DFT results

| formula | space group | system | functional | remark | density of states within about 0.4 eV of the Fermi level [states/eV per atom] |
|---|---|---|---|---|---|
| Hf3ZrN | Pm-3m | neutral hafnium-site vacancy, 35-atom host supercell | DFT (r2SCAN) | - | 0.878 |
| YScSe2 | P-3m1 | neutral scandium-on-selenium antisite, 36-atom host supercell | DFT (r2SCAN) | - | 0.681 |
| Sr2NiCu | R3m | neutral nickel-site vacancy, 28-atom host supercell | DFT-PBEsol | - | 0.692 |
| PtIn2 | Fm-3m | molybdenum dopant on a platinum site, 1 of 8 replaced | DFT (LDA) | doubtful | 0.438 |